isolated neutral Cl–Tc atom pair, lowest state found, referenced to the free atoms / scalar-relativistic LDA (remark: not checked against measurements) / interaction energy at a separation of 0.25 Å 7883.1 eV / interaction energy at a separation of 0.3 Å 5197.6 eV / interaction energy at a separation of 0.35 Å 3619.2 eV / interaction energy at a separation of 0.4 Å 2534.5 eV / interaction energy at a separation of 0.45 Å 1805.0 eV / interaction energy at a separation of 0.5 Å 1324.0 eV
Mo(110) surface alloy with 25 at.% Cr in the outermost layer / GGA-PBEsol (remark: the added element's arrangement is assumed) / work function 4.6 eV
Ti$_2$AlN (space group No. 194), copper hopping between interstitial positions / optB86b-vdW on r2SCAN geometries (remark: not checked against measurements) / E$_m$ in the (001) plane 0.58 eV / upper bound on the 3D migration barrier 6.28 eV / solution energy at the highest saddle point, relative to bulk Cu 1.72 eV
180° DW on (010) in o-HfO$_2$ (Pca21), reversed tetragonal pattern, in-register polar layers, locally Pbca, under -1% biaxial strain across the polar axis / HSE06 on r2SCAN+rVV10 geometries (remark: not checked against measurements) / calculated band gap (of a single domain, on the supercell's k-mesh) 6.1 eV / calculated band gap (with the walls, on the supercell's k-mesh) 6.0 eV / valence band edge relative to the single-domain value -0.01 eV / ΔE$_{CBM}$ (vs. single domain) -0.09 eV
HZO (space group No. 7), H$_\text{i}$–O$_\text{i}$ complex, polar orthorhombic phase, Hf and Zr in alternate (001) planes, charge 0, spin 1/2, about C1 symmetry, nucleus: O with 2 O at 2.05 to 2.30 Å, 2 Hf at 2.08 to 2.13 Å and 1 Zr at 2.23 Å, part of the defect and with the most spin / HSE06 hybrid DFT (remark: this charge is never the stable one) / isotropic ¹⁷O hyperfine constant A$_{iso}$ -54.9 MHz / axial component of the ¹⁷O hyperfine tensor, (A∥ − A$_{iso}$)/2 -91.3 MHz / ¹⁷O NQCC -8.39 MHz / quadrupolar asymmetry parameter η$_Q$ 0.11 / spin density integrated over the atom's Voronoi cell 0.561 electrons / atomic s spin population ρ$_s$ (PAW sphere) 0.011 electrons
α-Ga2O3 (space group R-3c), Na on Ga's site, charge -2, no free-carrier scattering, 1e20 defects/cm³, averaged over directions / HSE06 (partly with r2SCAN force constants) + T-matrix and Boltzmann transport (remark: the same calculation in r2SCAN missed its lab check on dopants that give free carriers; the defect's scattering is probably a little low) / κ$_{ph}$ at T = 200 K 22.2 W/m·K / κ$_{ph}$ at T = 400 K 10.0 W/m·K / κ$_{ph}$ at T = 600 K 6.69 W/m·K
amorphous In-Ga-Zn oxide (In:Ga:Zn = 4:2:3), Zn atom (bonded to 4 O; 3.86 Å from the defect) at an O vacancy holding one H (charge +1; as H on metal; the missing O was bonded to 3 In and 1 Zn; nearest metals In at 1.9 Å, Zn at 2.0 Å, In at 2.5 Å, In at 3.1 Å and Zn at 3.5 Å) / r2SCAN meta-GGA (remark: not checked against measurements; a learned potential made the glass; without the cell's charged background, about 0.2 eV higher per unit of positive charge; with the core hole its sign may differ) / initial-state Zn 1s binding energy relative to the average for zinc in the defect-free film 0.28 eV / initial-state Zn 1s core-level binding energy shift relative to the same atom in the defect-free structure -0.08 eV
titanium aluminide (space group No. 123), P bound to the Al vacancy, P adjacent to 8 Ti and 4 Al, including the cost of creating the vacancy, PH$_3$ as P source with H$_2$ as by-product, elemental reservoir for the removed Al / r2SCAN+rVV10 on rescaled r2SCAN geometries (remark: not checked against measurements; run without spin, though r2SCAN would give the crystal moments) / energy of solution ΔE$_{sol}$ (ZPE not included) -0.70 eV / heat of solution with the ZPE correction calculated in r2SCAN -0.91 eV
gas-phase dissociation Ru(EtCp)Me(CO)2 → Ru(EtCp)(CO)2 + CH3 / PBE0-D3(BJ)//ωB97X-D3(BJ) (remark: not checked against measurements) / bond dissociation energy (BDE) at 0 K 2.27 eV
Ir_6/ZrN(100) (clean surface), without surface reaction / r2SCAN+rVV10 (remark: this method missed its lab check; the program warned about an electronic state; the flat form isn't level) / energy of the heaped or upright form less the flat-lying form -1.02 eV
adsorbate-free Si(001)-(2×1), reaction SiH2I2(g) → SiH2I* + I* (dissociative adsorption; the two halves go to neighbouring atoms of two dimers in one row) at whichever two nearby dimer atoms give the lowest path (bare Si and bare Si), A = 2.36 nm² per surface cell / r2SCAN+rVV10 (remark: a state with two lone dangling bonds may have a lower, spin-polarized form) / ZPE contribution to the overall reaction energy, from the separated reactants to the product 0.02 eV
methylated a-SiO$_2$ slab modeling SiOCH, bearing 2.8 Si-CH$_3$ groups and 1.4 OH groups per nm², 1,2,4-triazole adsorbed, A = 1.45 nm² per cell / r2SCAN+rVV10 (remark: not checked against measurements; one patch of a glass that a learned potential made; the slab may have a lower form) / adsorption energy for molecular (undissociated) adsorption, negative if favourable -0.99 eV